At the r²SCAN level, La2O2Se (space group P-3m1, no. 164) shows an rms atomic displacement of lanthanum per Cartesian direction at 0 K of 0.032 Å, an rms atomic displacement of oxygen per Cartesian direction at 0 K of 0.059 Å and an rms atomic displacement of selenium per Cartesian direction at 0 K of 0.041 Å.
According to r²SCAN, Mg3Nb2O8 (space group C2/m, no. 12) has an rms atomic displacement of magnesium per Cartesian direction at 0 K of 0.050 Å, an rms atomic displacement of niobium per Cartesian direction at 0 K of 0.033 Å and an rms atomic displacement of oxygen per Cartesian direction at 0 K of 0.056 Å.
At the r²SCAN level, LaNiSn (space group Pnma, no. 62) shows an rms atomic displacement of lanthanum per Cartesian direction at 0 K of 0.037 Å, an rms atomic displacement of nickel per Cartesian direction at 0 K of 0.051 Å and an rms atomic displacement of tin per Cartesian direction at 0 K of 0.037 Å.
According to r²SCAN, Tl2B12H12 (space group Fm-3, no. 202) has an rms atomic displacement of thallium per Cartesian direction at 0 K of 0.051 Å, an rms atomic displacement of boron per Cartesian direction at 0 K of 0.068 Å and an rms atomic displacement of hydrogen per Cartesian direction at 0 K of 0.141 Å.
According to r²SCAN, Ba2Mn2OSe2F2 (space group I4/mmm, no. 139) has an rms atomic displacement of barium per Cartesian direction at 0 K of 0.038 Å, an rms atomic displacement of manganese per Cartesian direction at 0 K of 0.051 Å, an rms atomic displacement of oxygen per Cartesian direction at 0 K of 0.066 Å, an rms atomic displacement of selenium per Cartesian direction at 0 K of 0.044 Å and an rms atomic displacement of fluorine per Cartesian direction at 0 K of 0.065 Å.
According to r²SCAN, LiSr2(CN2)I3 (space group Fd-3m) has an rms atomic displacement of lithium per Cartesian direction at 0 K of 0.110 Å, an rms atomic displacement of strontium per Cartesian direction at 0 K of 0.047 Å, an rms atomic displacement of carbon per Cartesian direction at 0 K of 0.059 Å, an rms atomic displacement of nitrogen per Cartesian direction at 0 K of 0.065 Å and an rms atomic displacement of iodine per Cartesian direction at 0 K of 0.047 Å.
At the r²SCAN level, monoclinic LiErO2 shows an rms atomic displacement of lithium per Cartesian direction at 0 K of 0.091 Å, an rms atomic displacement of erbium per Cartesian direction at 0 K of 0.029 Å and an rms atomic displacement of oxygen per Cartesian direction at 0 K of 0.056 Å.
According to r²SCAN, NaLi2AsO4 (space group Pmn21, no. 31) has an rms atomic displacement of sodium per Cartesian direction at 0 K of 0.068 Å, an rms atomic displacement of lithium per Cartesian direction at 0 K of 0.080 Å, an rms atomic displacement of arsenic per Cartesian direction at 0 K of 0.037 Å and an rms atomic displacement of oxygen per Cartesian direction at 0 K of 0.060 Å.
At the r²SCAN+rVV10 level, Sr3CaTe4 (space group Cmmm, no. 65) shows an rms atomic displacement of strontium per Cartesian direction at 0 K of 0.045 Å, an rms atomic displacement of calcium per Cartesian direction at 0 K of 0.056 Å and an rms atomic displacement of tellurium per Cartesian direction at 0 K of 0.041 Å.
According to r²SCAN+rVV10, ZrGeTeSe3 (space group Cmc21, no. 36) has an rms atomic displacement of zirconium per Cartesian direction at 0 K of 0.037 Å, an rms atomic displacement of germanium per Cartesian direction at 0 K of 0.043 Å, an rms atomic displacement of tellurium per Cartesian direction at 0 K of 0.040 Å and an rms atomic displacement of selenium per Cartesian direction at 0 K of 0.043 Å.
According to r²SCAN+rVV10, Ba2SrCaTe4 (space group P2/m) has an rms atomic displacement of barium per Cartesian direction at 0 K of 0.041 Å, an rms atomic displacement of strontium per Cartesian direction at 0 K of 0.045 Å, an rms atomic displacement of calcium per Cartesian direction at 0 K of 0.057 Å and an rms atomic displacement of tellurium per Cartesian direction at 0 K of 0.042 Å.
At the r²SCAN+rVV10 level, Ge2TeSe (space group R3m, no. 160) shows an rms atomic displacement of germanium per Cartesian direction at 0 K of 0.049 Å, an rms atomic displacement of tellurium per Cartesian direction at 0 K of 0.042 Å and an rms atomic displacement of selenium per Cartesian direction at 0 K of 0.049 Å.
According to r²SCAN, AgHg2PO4 (space group Pbam, no. 55) has an rms atomic displacement of silver per Cartesian direction at 0 K of 0.047 Å, an rms atomic displacement of mercury per Cartesian direction at 0 K of 0.039 Å, an rms atomic displacement of phosphorus per Cartesian direction at 0 K of 0.042 Å and an rms atomic displacement of oxygen per Cartesian direction at 0 K of 0.062 Å.
At the r²SCAN+rVV10 level, K4(CO3)2·3H2O (space group C2/c, no. 15) shows an rms atomic displacement of potassium per Cartesian direction at 0 K of 0.061 Å, an rms atomic displacement of hydrogen per Cartesian direction at 0 K of 0.134 Å, an rms atomic displacement of carbon per Cartesian direction at 0 K of 0.057 Å and an rms atomic displacement of oxygen per Cartesian direction at 0 K of 0.076 Å.
At the r²SCAN+U level, MnOF (space group C2/m) shows an rms atomic displacement of manganese per Cartesian direction at 0 K of 0.039 Å, an rms atomic displacement of oxygen per Cartesian direction at 0 K of 0.056 Å and an rms atomic displacement of fluorine per Cartesian direction at 0 K of 0.061 Å.
At the r²SCAN level, ilmenite-type CuVO3 (space group R-3, no. 148) shows an rms atomic displacement of copper per Cartesian direction at 0 K of 0.046 Å, an rms atomic displacement of vanadium per Cartesian direction at 0 K of 0.039 Å and an rms atomic displacement of oxygen per Cartesian direction at 0 K of 0.056 Å.
According to r²SCAN, chi-WCo3 has an rms atomic displacement of tungsten per Cartesian direction at 0 K of 0.027 Å and an rms atomic displacement of cobalt per Cartesian direction at 0 K of 0.036 Å.
At the r²SCAN+U level, MgFeSiO4 (space group Pnma, no. 62) shows an rms atomic displacement of magnesium per Cartesian direction at 0 K of 0.051 Å, an rms atomic displacement of iron per Cartesian direction at 0 K of 0.042 Å, an rms atomic displacement of silicon per Cartesian direction at 0 K of 0.040 Å and an rms atomic displacement of oxygen per Cartesian direction at 0 K of 0.054 Å.
At the r²SCAN+U level, SnVO4 (space group I41md, no. 109) shows an rms atomic displacement of tin per Cartesian direction at 0 K of 0.030 Å, an rms atomic displacement of vanadium per Cartesian direction at 0 K of 0.040 Å and an rms atomic displacement of oxygen per Cartesian direction at 0 K of 0.053 Å.
At the r²SCAN level, Sr3WO6 (space group R-3, no. 148) shows an rms atomic displacement of strontium per Cartesian direction at 0 K of 0.039 Å, an rms atomic displacement of tungsten per Cartesian direction at 0 K of 0.028 Å and an rms atomic displacement of oxygen per Cartesian direction at 0 K of 0.058 Å.
According to r²SCAN, BaRh2Ge2 (space group I4/mmm, no. 139) has an rms atomic displacement of barium per Cartesian direction at 0 K of 0.039 Å, an rms atomic displacement of rhodium per Cartesian direction at 0 K of 0.036 Å and an rms atomic displacement of germanium per Cartesian direction at 0 K of 0.040 Å.
According to r²SCAN, marcasite-type NiSe2 (space group Pnnm) has an rms atomic displacement of nickel per Cartesian direction at 0 K of 0.045 Å and an rms atomic displacement of selenium per Cartesian direction at 0 K of 0.039 Å.
At the r²SCAN level, Hf3Ni4Sb2As2 (space group I-42m, no. 121) shows an rms atomic displacement of hafnium per Cartesian direction at 0 K of 0.029 Å, an rms atomic displacement of nickel per Cartesian direction at 0 K of 0.040 Å, an rms atomic displacement of antimony per Cartesian direction at 0 K of 0.032 Å and an rms atomic displacement of arsenic per Cartesian direction at 0 K of 0.039 Å.
At the r²SCAN level, Cr2NiB2 (space group Immm, no. 71) shows an rms atomic displacement of chromium per Cartesian direction at 0 K of 0.037 Å, an rms atomic displacement of nickel per Cartesian direction at 0 K of 0.037 Å and an rms atomic displacement of boron per Cartesian direction at 0 K of 0.055 Å.
According to r²SCAN+rVV10, Rb2AgNbSe4 (space group Fddd, no. 70) has an rms atomic displacement of rubidium per Cartesian direction at 0 K of 0.059 Å, an rms atomic displacement of silver per Cartesian direction at 0 K of 0.052 Å, an rms atomic displacement of niobium per Cartesian direction at 0 K of 0.039 Å and an rms atomic displacement of selenium per Cartesian direction at 0 K of 0.051 Å.
At the r²SCAN+rVV10 level, Rb2PdSe2 (space group Immm) shows an rms atomic displacement of rubidium per Cartesian direction at 0 K of 0.053 Å, an rms atomic displacement of palladium per Cartesian direction at 0 K of 0.039 Å and an rms atomic displacement of selenium per Cartesian direction at 0 K of 0.045 Å.
According to r²SCAN+rVV10, CuSeO3 (space group P21/c) has an rms atomic displacement of copper per Cartesian direction at 0 K of 0.043 Å, an rms atomic displacement of selenium per Cartesian direction at 0 K of 0.038 Å and an rms atomic displacement of oxygen per Cartesian direction at 0 K of 0.060 Å.
According to r²SCAN, Co2Si (space group Pnma, no. 62) has an rms atomic displacement of cobalt per Cartesian direction at 0 K of 0.038 Å and an rms atomic displacement of silicon per Cartesian direction at 0 K of 0.047 Å.
According to r²SCAN, orthorhombic Pb2MgWO6 has an rms atomic displacement of lead per Cartesian direction at 0 K of 0.037 Å, an rms atomic displacement of magnesium per Cartesian direction at 0 K of 0.051 Å, an rms atomic displacement of tungsten per Cartesian direction at 0 K of 0.028 Å and an rms atomic displacement of oxygen per Cartesian direction at 0 K of 0.060 Å.
At the r²SCAN+U level, SrCaVF6 (space group P-31c, no. 163) shows an rms atomic displacement of strontium per Cartesian direction at 0 K of 0.043 Å, an rms atomic displacement of calcium per Cartesian direction at 0 K of 0.051 Å, an rms atomic displacement of vanadium per Cartesian direction at 0 K of 0.045 Å and an rms atomic displacement of fluorine per Cartesian direction at 0 K of 0.069 Å.
At the r²SCAN level, AgMgRhF6 (space group P-31c, no. 163) shows an rms atomic displacement of silver per Cartesian direction at 0 K of 0.046 Å, an rms atomic displacement of magnesium per Cartesian direction at 0 K of 0.054 Å, an rms atomic displacement of rhodium per Cartesian direction at 0 K of 0.037 Å and an rms atomic displacement of fluorine per Cartesian direction at 0 K of 0.065 Å.
According to r²SCAN, Ca4As2S (space group I-42d) has an rms atomic displacement of calcium per Cartesian direction at 0 K of 0.054 Å, an rms atomic displacement of arsenic per Cartesian direction at 0 K of 0.043 Å and an rms atomic displacement of sulfur per Cartesian direction at 0 K of 0.060 Å.